## Nb4WCr3N4 (niobium tungsten chromium nitride) (Amm2, orthorhombic)
HSE06 results
average DOS within approximately ±0.4 eV of the Fermi level: 0.270 states/eV per atom

## B2N3P3Sb4 (P3m1, trigonal)
rVV10 results
average DOS within approximately ±0.4 eV of the Fermi level: 0.319 states/eV per atom